Computed values

## BaMnIn3 (Pm-3m)
r2SCAN meta-GGA results
max. atomic moment: 3.18 μB
volume magnetization μ0M: 0.00 T
magnitude of the spin polarisation P at the Fermi energy: 0.00 %
energy of the lowest non-ferromagnetic order relative to the ferromagnetic state: -333 meV per magnetic atom

## AlMo3O6 (R32)
r2SCAN meta-GGA results
max. atomic moment: 1.34 μB
volume magnetization μ0M: 0.00 T

## Ni2ZrO4 (Pc)
r²SCAN+U results
remark: the magnetic order is undecided
max. atomic moment: 1.66 μB
volume magnetization μ0M: 0.13 T
energy of the lowest non-ferromagnetic order relative to the ferromagnetic state: -93 meV per magnetic atom

## K2RuNb3O11 (P1)
r2SCAN meta-GGA results
max. atomic moment: 1.39 μB
volume magnetization μ0M: 0.00 T
energy of the lowest non-ferromagnetic order relative to the ferromagnetic state: -5 meV per magnetic atom

## MnPdGa4 (P42/mmc)
r2SCAN meta-GGA results
max. atomic moment: 2.68 μB
volume magnetization μ0M: 0.00 T
magnitude of the spin polarisation P at the Fermi energy: 0.00 %
energy of the lowest non-ferromagnetic order relative to the ferromagnetic state: -206.6 meV per magnetic atom

## Co3Pd (P63/mmc)
r2SCAN meta-GGA results
max. atomic moment: 2.05 μB
volume magnetization μ0M: 1.46 T
magnitude of the spin polarisation P at the Fermi energy: 38 %
energy of the lowest non-ferromagnetic order relative to the ferromagnetic state: 95 meV per magnetic atom

## Cu5O4F (C2/c)
r2SCAN meta-GGA results
max. atomic moment: 0.57 μB
volume magnetization μ0M: 0.00 T
energy of the lowest non-ferromagnetic order relative to the ferromagnetic state: -33 meV per magnetic atom

## Ac4Mn3PdO12 (R-3)
r²SCAN+U results
max. atomic moment: 3.70 μB
volume magnetization μ0M: 0.00 T
energy of the lowest non-ferromagnetic order relative to the ferromagnetic state: -26 meV per magnetic atom

## Sn2VO4 (P42/mbc)
r2SCAN meta-GGA results
max. atomic moment: 0.83 μB
volume magnetization μ0M: 0.00 T
energy of the lowest non-ferromagnetic order relative to the ferromagnetic state: -12 meV per magnetic atom

## Cr2SnBi (P-6m2)
r²SCAN+rVV10 results
max. atomic moment: 3.40 μB
volume magnetization μ0M: 0.00 T
magnitude of the spin polarisation P at the Fermi energy: 0.00 %
energy of the lowest non-ferromagnetic order relative to the ferromagnetic state: -259.2 meV per magnetic atom

## BaCoGaN2 (P21)
r2SCAN meta-GGA results
max. atomic moment: 1.55 μB
volume magnetization μ0M: 0.00 T
energy of the lowest non-ferromagnetic order relative to the ferromagnetic state: -26 meV per magnetic atom

## Cu3VS3 (Cm)
r²SCAN+rVV10 results
max. atomic moment: 1.27 μB
volume magnetization μ0M: 0.01 T
magnitude of the spin polarisation P at the Fermi energy: 10 %
energy of the lowest non-ferromagnetic order relative to the ferromagnetic state: -72 meV per magnetic atom

## V2AuGe (P4/mmm)
r2SCAN meta-GGA results
max. atomic moment: 1.98 μB
volume magnetization μ0M: 0.00 T
magnitude of the spin polarisation P at the Fermi energy: 0.00 %

## NiNb2N4 (Immm)
r2SCAN meta-GGA results
max. atomic moment: 1.30 μB
volume magnetization μ0M: 0.00 T
energy of the lowest non-ferromagnetic order relative to the ferromagnetic state: -42 meV per magnetic atom

## CoPd5Pb4Se2S2 (P-1)
r2SCAN meta-GGA results
max. atomic moment: 1.68 μB
volume magnetization μ0M: 0.00 T
magnitude of the spin polarisation P at the Fermi energy: 0.00 %
energy of the lowest non-ferromagnetic order relative to the ferromagnetic state: -8 meV per magnetic atom

## Mn2Fe5GaN8 (I4/mmm)
r2SCAN meta-GGA results
max. atomic moment: 3.67 μB
volume magnetization μ0M: 0.23 T
magnitude of the spin polarisation P at the Fermi energy: 58 %
energy of the lowest non-ferromagnetic order relative to the ferromagnetic state: -77 meV per magnetic atom